CaHfO3 (calcium hafnium oxide) [R-3], (11-20) face, t_film = 11.0 Å by HISS (remark: doubtful: it includes the strain energy of another functional's geometry) -> surface energy σ 1.42 J m-2
(11-20)-oriented CsO3Cl surface [R3m], t_film = 9.5 Å by AM05 -> surface energy σ 0.14 J m-2
zirconium tungsten oxide ZrWO4 [I41/amd], (1 1 0) face, t_film = 5.2 Å by MS0 (remark: doubtful: it includes the strain energy of another functional's geometry) -> surface energy σ 1.27 J m-2
zirconium platinum germanide Zr2PtGe2 [P4/mbm], (1 0 0) face, t_film = 13.1 Å by DFT-PBEsol -> surface energy σ 1.82 J m-2
(1 0 0)-oriented TaGeSb surface [P4/nmm], t_film = 9.3 Å by HISS+SOC (remark: doubtful: it includes the strain energy of another functional's geometry) -> surface energy σ 1.71 J m-2
sodium lithium silver iodide NaLi2AgI4 [I-42m], (1 0 0) face, t_film = 13.2 Å by PET-MAD-S 1.6+D3(BJ) (machine-learned potential) -> surface energy σ 0.40 J m-2
magnesium mercury telluride MgHg2Te3 [Imm2], (0 1 0) face, t_film = 20.6 Å by DFT-PBEsol -> surface energy σ 0.17 J m-2
(11-20)-oriented YZnAsO surface [R-3m], t_film = 9.8 Å by DFT (LDA) (remark: doubtful: it includes the strain energy of another functional's geometry) -> surface energy σ 1.06 J m-2
In-Sn compound InSn3 [P63/mmc], (0001) face, t_film = 5.5 Å by DFT-PBEsol -> surface energy σ 0.35 J m-2
cadmium zinc sulfide Cd2ZnS3 [P63mc], (10-10) face, t_film = 6.9 Å by DFT-HSE06 -> surface energy σ 0.33 J m-2
V-Mo compound V5Mo [C2/m], (1 1 0) face, t_film = 11.0 Å by HISS (remark: doubtful: it includes the strain energy of another functional's geometry) -> surface energy σ 2.93 J m-2
La5InSe4 [I4/m], (100) surface, 9.7 Å film by DFT-PBEsol -> surface energy σ 0.83 J m-2
MgSc4Al5 [P4/mmm], (101) surface, 6.2 Å film by DFT-HSE06 (remark: doubtful: it includes the strain energy of another functional's geometry) -> surface energy σ 1.38 J m-2
NbNiCuAl [F-43m], (110) surface, 10.6 Å film by SevenNet-0 (machine-learned potential) -> surface energy σ 1.33 J m-2
vanadium tungsten boride V2WB6 [P6/mmm], (10-10) face, t_film = 4.5 Å by TM (remark: doubtful: it includes the strain energy of another functional's geometry) -> surface energy σ 3.19 J m-2
AuCu5Sn6 [R-3], (11-20) surface, 10.8 Å film by r2SCAN+D3(BJ)-ATM+SOC (remark: doubtful: it includes the strain energy of another functional's geometry) -> surface energy σ 0.99 J m-2
Co-Ni compound CoNi2 [C2/c], (0 1 0) face, t_film = 11.0 Å by MEAM (force field) -> surface energy σ 2.03 J m-2
La2Cu2O5 [Pbam], (010) surface, 5.2 Å film by DFT-HSE06 (remark: doubtful: it includes the strain energy of another functional's geometry) -> surface energy σ 0.53 J m-2
gallium aluminum oxide Ga2Al3O8 [C2/m], (1 0 0) face, t_film = 4.5 Å by HISS (remark: doubtful: it includes the strain energy of another functional's geometry) -> surface energy σ 1.19 J m-2
potassium cadmium bismuth chloride KCdBiCl6 [P312], (11-20) face, t_film = 13.8 Å by vdW-DF3-opt1 (remark: doubtful: it includes the strain energy of another functional's geometry) -> surface energy σ 0.29 J m-2
InSnBr3 [R3c], (11-20) surface, 8.0 Å film by DFT-r2SCAN (remark: doubtful: it includes the strain energy of another functional's geometry) -> surface energy σ 0.06 J m-2
MgVGe [P4/nmm], (100) surface, 9.5 Å film by DFT-HSE06 (remark: doubtful: it includes the strain energy of another functional's geometry) -> surface energy σ 1.62 J m-2
iridium aluminum germanide Ir2Al8Ge [C2/m], (0 1 0) face, t_film = 7.1 Å by DFT-PBEsol -> surface energy σ 1.42 J m-2
calcium manganese antimonide CaMnSb2 [P4/nmm], (1 0 1) face, t_film = 7.9 Å by DFT-PBEsol (remark: not the ground state) -> surface energy σ 0.59 J m-2
Nb-V-Pt compound NbV4Pt5 [P4/mmm], (1 0 1) face, t_film = 10.7 Å by DFT-PBEsol -> surface energy σ 2.89 J m-2
francium sodium indium fluoride Fr2NaInF6 [Fm-3m], (1 1 0) face, t_film = 9.5 Å by DFT-PBEsol -> surface energy σ 0.33 J m-2
CoGeO3 [C2/c], (001) surface, 9.9 Å film by DFT-HSE06 -> surface energy σ 1.14 J m-2
(1 0 0)-oriented ordered AlP0.2Sb0.8 surface [I-4], t_film = 19.0 Å by DFT-HSE06 (remark: doubtful: it includes the strain energy of another functional's geometry) -> surface energy σ 1.11 J m-2
Rh-Al compound Rh5Al [P4/mmm], (1 0 1) face, t_film = 10.6 Å by r2SCAN+SOC (remark: doubtful: it includes the strain energy of another functional's geometry) -> surface energy σ 2.33 J m-2
(1 0 0)-oriented ordered Mg0.4Cd0.6Te surface [I-4m2], t_film = 9.2 Å by DFT-PBEsol -> surface energy σ 0.30 J m-2
Ti-V-Sn compound TiVSn [I4/mmm], (0 0 1) face, t_film = 7.1 Å by PET-MAD-S 1.6 (machine-learned potential) -> surface energy σ 1.16 J m-2
Mn-Au-Ag compound MnAu2Ag6 [C2/m], (0 0 1) face, t_film = 12.1 Å by DFT-r2SCAN -> surface energy σ 0.98 J m-2